Calculated properties

When Hf2TaNbC4 (Pmm2) is calculated with HSE06, the volume is 11.7 Å³/atom.